{"compound": "amorphous Ga-Zn oxide (Ga:Zn = 5:1)", "system": "Ga atom (bonded to 5 O at 1.84 to 2.00 Å), defect-free, quenched sample 8", "method": "LAK on r2SCAN geometries", "remark": "such values missed their lab check; a learned potential made the glass; the sign means little, as η is near 1", "⁷¹Ga C_Q [MHz]": -9.2}
{"compound": "the gas-phase protolysis Rh(CH2CHCHCH2)Cp + CH3SH → Rh(CH2CHCHCH2)(CH3S) + CpH", "method": "r2SCAN-D4//ωB97X-D3(BJ)", "remark": "the same calculation in ωB97M-V missed its lab check on transition metals' reaction enthalpies", "ΔHr(T = 298 K) [kJ/mol]": 116.9}
{"compound": "reaction AlBrI* → AlBr* + I* on D023-ZrAl3(110)", "method": "non-spin-polarized r2SCAN+rVV10//rev-vdW-DF2 in VASP", "remark": "the same calculation in rev-vdW-DF2 missed its lab check; these minima needn't be the lowest", "Ea,fwd (from the adjacent pre-TS minimum) [eV]": 0.153, "reverse barrier height measured from the first local minimum past the saddle point [eV]": 0.145}
{"compound": "IrSi", "space_group": "Pnma", "system": "interstitial Al", "method": "optB86b-vdW on r2SCAN geometries", "remark": "not checked against measurements", "Al defect formation energy (reference: elemental bulk Al) [eV]": 1.16}
{"compound": "4H-SiC", "system": "Ti_C defect, 4H polytype, C(h) site, +1 charge state, 1 unpaired electron, off-site Ti akin to an interstitial adjacent to a vacancy, no phonon–carrier scattering, directional average", "method": "r2SCAN + T-matrix and Boltzmann transport", "remark": "this method missed its lab check on dopants that give free carriers; the defect's scattering is probably a little low; leaves out scattering by the defect's spin or reorientation", "defect density required to reduce the lattice thermal conductivity by 10% at 300 K [per cm³]": 2.5e+18, "defect density required to reduce the lattice thermal conductivity by 50% at 300 K [per cm³]": 4.3e+19}
{"compound": "atomic O adsorbed on Ru(10-15) precovered with 1.2 dmpd per nm²", "system": "1.69 nm² cell, dmpd: 2,4-dimethylpentadienyl", "method": "RPBE//rev-vdW-DF2", "remark": "the same calculation in rev-vdW-DF2 missed its lab check on clean surfaces", "E_f (vs. H₂O(g), H₂(g)) [eV]": -0.50}
{"compound": "β-Ga₂O₃", "system": "Ca_Ga–Si_Ga, charge +1, spin 1/2, on the Ga site with 4 O at a mean 1.84 Å and the Ga site with 6 O at a mean 2.00 Å, about C1 symmetry, nucleus: Ga with 4 O at 1.81 to 1.91 Å, 1.91 Å from the atom with the most spin", "method": "HSE06", "e²qQ/h for ⁶⁹Ga [MHz]": 38.0, "quadrupolar asymmetry parameter ηQ": 0.17, "atomic spin population (Voronoi partitioning) [electrons]": -0.005, "net s-electron spin within the atom's projector augmented-wave sphere [electrons]": -0.004, "p-orbital spin population in the atom's PAW sphere [electrons]": -0.009, "d contribution to the site's PAW-sphere spin magnetisation [electrons]": 0.005}
{"compound": "HfSiO4", "space_group": "I41/amd", "system": "vacancy of O next to a vacancy of O, charge -2, atom: Si with 3 O at 1.71 to 1.73 Å, 1.3 Å from the defect", "method": "PBEsol ΔSCF on r2SCAN geometries", "remark": "such values missed their lab check; the frozen core may make Si's shifts 10 to 20% too large", "Si 2p core-level shift (CLS) referenced to the ideal bulk crystal [eV]": -1.99}
{"compound": "reaction 2 Co(acac)2(g) + 7 Si2Cl6(g) → Co2Si(s) + 13 SiCl2(g) + 6 C2H2(g) + 8 CO(g) + 16 HCl(g)", "system": "acac: acetylacetonate", "method": "r2SCAN+rVV10//rev-vdW-DF2", "remark": "this method missed its lab check, putting depositions too far uphill", "reaction energy (electronic) [eV]": 63.59, "ΔrG at 200 °C, pi = 1 bar for every gas [eV]": 34.42, "ΔrG at 300 °C, pi = 1 bar for every gas [eV]": 29.11, "ΔrG at 400 °C, pi = 1 bar for every gas [eV]": 23.82}
{"compound": "short-circuited Rh(111)/wurtzite Al₀.₈₆Sc₀.₁₄N(0001)/Rh(111) capacitor", "system": "8 cation planes, ordered, zigzag minority-cation chains, fcc Rh matched to film, abrupt, single domain, P-head interface", "method": "r2SCAN+rVV10", "remark": "not checked against measurements", "number of contacts from film Sc to electrode Rh, normalized by interface area [per nm²]": 8.2, "length of the shortest contact between scandium in the film and rhodium in the electrode [Å]": 2.54, "average Sc–Rh contact length (Sc in the film, Rh in the electrode) [Å]": 3.22}
{"compound": "amorphous In-Ga-O with In:Ga = 2:1", "system": "O atom (bonded to 2 In and 1 Ga; 2.48 Å from the defect) at interstitial H (charge -1; as a hydroxyl; nearest metals In at 2.4 Å, In at 2.5 Å, In at 2.5 Å, In at 2.9 Å and Ga at 3.2 Å)", "method": "HSE06 on r2SCAN geometries", "remark": "such values missed their lab check; a learned potential made the glass; it may ionize in a larger cell; metals trap two of the electrons, and in HSE06 such forms are almost never as stable as charge +1; includes a lasting rearrangement of the glass", "oxygen-17 quadrupolar coupling C_Q [MHz]": 5.85}
{"compound": "theta-Al₂O₃", "system": "N_O–Hᵢ, lowest-energy configuration for each charge state", "method": "HSE06", "remark": "the pair may not be bound; not checked against measurements", "lowest principal value of the force dipole tensor at defect charge q = -2, Fermi level at the top of the valence band (positive when it dilates the crystal) [eV]": 9.3, "middle eigenvalue of the elastic dipole tensor, charge state -2, EF at the valence band maximum (positive for lattice expansion) [eV]": 10.5, "P_max(q = -2, EF = E_VBM), largest eigenvalue of the elastic dipole tensor (positive = expansion) [eV]": 18.2}